Simulation summary

crystal & case & functional & remark & Bader charge of the reacting O atom at the transition state [e] & Bader charge of the reacting H atom at the transition state [e] & Bader charge of the reacting Hf atom at the transition state [e] & Bader charge of the reacting C atom at the transition state [e] \\
\hline
methyl-terminated amorphous SiO₂ with residual OH (2.8 Si-CH₃ and 1.4 OH per nm²), a model of SiOCH & reaction O-H* + HfCp2Me2 → O-Hf(C5H5)2Me* + CH4 (HfCp2Me2 = bis(cyclopentadienyl)dimethylhafnium), A = 1.45 nm² per cell & r²SCAN+rVV10 & one patch of a glass that a learned potential made; the slab may have a lower form & -1.52 & 0.55 & 2.21 & -0.51 \\